Simulation summary

Calculations on the (110) surface of MgPt6Al [Fm-3m] with r2SCAN yield an E$_{vac}$ − E$_{F}$ of 4.75 eV.

With r2SCAN, we obtain for orthorhombic K$_{2}$HfSi$_{3}$O$_{9}$·H$_{2}$O [P2$_{1}$2$_{1}$2$_{1}$] a V/N of 13.6 Å^3/atom.

With r²SCAN+D4, we obtain for AuI [Cmcm] a shear modulus G of 7 GPa and a Young's modulus (Y) of 17 GPa.

With r2SCAN, we obtain for orthorhombic As1 Mg2 N3 [Cmc2$_{1}$] a mass per unit volume of 3.83 g/cm3, a ΔE vs. competing phases of -139 meV atom⁻¹ and a cohesive energy E$_{c}$ of 4.10 eV per atom.

Calculations on K2NiZn6 [P321] with r2SCAN yield a magnetic moment per atom of 0.00 Bohr magnetons per atom.

Calculations on Mg4VO5 [Immm] (temperature: 300) with Boltzmann equation in PET-OMat, on a structure that the potential relaxed and DFT didn't yield an isotropic average of the lattice thermal conductivity κ$_{l}$ at 300 K from MLP-based BTE calculations of 22.97 W/mK, a BTE-calculated κ$_{latt}$ in the direction of easiest heat flow at 300 K (ML interatomic potential) of 29.05 W/mK, a lowest directional lattice thermal conductivity at 300 K from the Boltzmann transport equation with a machine-learning interatomic potential of 18.41 W/mK, a lattice thermal conductivity anisotropy ratio κ$_{max}$/κ$_{min}$ at 300 K (BTE, machine-learned potential) of 1.58, a Tr(κ$_{L}$)/3 of the isotope-pure crystal at 300 K from the phonon Boltzmann equation with an ML interatomic potential of 24.04 W/mK and a mean ratio of phonon linewidth to phonon frequency at 300 K from the Boltzmann equation with MLIP force constants of 1.01 %.

Experiment gives PbGeO3 (phase not stated) an optical gap of 3.94 eV (powder, nanostructure, flower-like microstructures of nanorods 100-300 nm wide, optical absorption edge). Calculations on PbGeO3 [R-3] with HSE06 yield a theoretical E$_{gap}$ of 3.86 eV.

With HSE06, we obtain for RbBiMo2O8 [P21/c] a theoretical minimum direct band gap of 4.07 eV and a theoretical band gap with SOC of 3.75 eV.